First-principles data

PBEsol run on Li1 N3 Na2 O6 (space group Cm, no. 8), V_O (q = 0) defect (site 1 of 2), 24-atom cell finished: mean outward shift of the defect site's first shell of neighbours = -0.343 Å, largest shift of a host atom = 0.429 Å